Within PBEsol, Ti7C6 (R-3) is found to have a volume of 10.7 Å³/atom.